Task: estimate the r2SCAN meta-GGA result for a Ga atom (bonded to 5 O and 1 H; to 4 O without the defect; 2.14 Å from the defect) at interstitial H (charge -1; as H on metal; nearest metals In at 1.8 Å, Ga at 2.1 Å, Ga at 2.6 Å, Ga at 2.8 Å and Ga at 2.8 Å) in amorphous InGaZnO₄ generated with a cooling rate of 3 K/ps (remark: not checked against measurements; a learned potential made the glass; usually not the lowest form at this charge; includes a lasting rearrangement of the glass; without the cell's charged background, about 0.2 eV higher per unit of positive charge; with the core hole its sign may differ).
Answer: Ga 1s binding energy shift in the initial-state approximation, relative to the Ga mean in the pristine film -0.25 eV and Ga 1s BE shift (initial state only, same atom, defective minus pristine) -0.13 eV

Q: What does ωB97M-V//ωB97X-D3(BJ) give for the gas-phase ion-pair formation e⁻ + Nb(O)Me → NbO⁺ + CH3⁻ + e⁻ (remark: not checked against measurements)?
A: The thermodynamic threshold energy at 0 K is 9.55 eV.